r²SCAN predicts that Y5Pt2Au (I4/mcm) has a magnetisation of 0.047 T and a spin polarisation at Fermi level of -2 %.